Within rSCAN, ordered Ge0.5Si0.5O2 in I-4 (-1% biaxial strain in the (001) plane) (remark: doubtful: it includes the strain energy of another functional's geometry) is found to have an E_strained − E_unstrained of 0.607 meV atom⁻¹.

Within PET-OMat-S+D3(BJ) (machine-learned potential), H7 Na5 O18 Se4 in P-1 (-1.2% biaxial strain in the (010) plane) is found to have an E_strained − E_unstrained of 0.776 meV atom⁻¹ and an average in-plane stress (tensile positive) of -0.869 GPa.

tetradymite-type Sb2SeTe2 in R-3m (+2.25% biaxial strain in the (0001) plane) was studied in r2SCAN+D3(BJ), where its E_strained − E_unstrained equals 7.668 meV atom⁻¹ and its average in-plane stress (tensile positive) equals 1.776 GPa.

Within rigid-ion Morse (force field), Ge4 O16 Si2 Sn1 Zr1 in Cm (-1.6% uniaxial strain along [001]) is found to have an E_strained − E_unstrained of 2.662 meV atom⁻¹ and a uniaxial stress (tension positive) of -5.434 GPa.

Mg4 O7 Te1 in F-43m (-2.4% biaxial strain in the (001) plane) was studied in PBEsol, where its E_strained − E_unstrained equals 4.802 meV atom⁻¹ and its average in-plane stress (tensile positive) equals -2.493 GPa.

ordered Hf0.25Ti0.25Zr0.5O2 in I-42m (+2.25% biaxial strain in the (001) plane, other dimensions held) was studied in r2SCAN, where its E_strained − E_unstrained equals 19.47 meV atom⁻¹ and its average in-plane stress (tensile positive) equals 12.01 GPa.

Within rigid-ion Morse (force field), ordered Sn0.75Ge0.25O2 in C2/m (+4.5% biaxial strain in the (010) plane) is found to have an E_strained − E_unstrained of 55.10 meV atom⁻¹ and an average in-plane stress (tensile positive) of 15.80 GPa.

Cd1 Pb5 Te6 in C2/m (-2% uniaxial strain along [100]) was studied in PBEsol, where its E_strained − E_unstrained equals 1.691 meV atom⁻¹ and its uniaxial stress (tension positive) equals -0.831 GPa.

Nb1 O6 Pb2 Sc1 in Amm2 (+2% biaxial strain in the (100) plane, other dimensions held) was studied in PET-OMAD-S (machine-learned potential), where its E_strained − E_unstrained equals 6.754 meV atom⁻¹ and its average in-plane stress (tensile positive) equals 3.659 GPa.

Within r2SCAN, In4PAs2Sb in Amm2 (-1.6% uniaxial strain along [010]) is found to have an E_strained − E_unstrained of 1.800 meV atom⁻¹ and a uniaxial stress (tension positive) of -1.231 GPa.

Ag2 Au3 Sn1 in C2/m (-1.2% biaxial strain in the (001) plane) was studied in PBEsol (remark: doubtful), where its E_strained − E_unstrained equals 4.091 meV atom⁻¹.

Cd1 Mg4 O6 Zn1 in Pm (-1% biaxial strain in the (001) plane) was studied in r2SCAN, where its E_strained − E_unstrained equals 2.376 meV atom⁻¹ and its average in-plane stress (tensile positive) equals -3.776 GPa.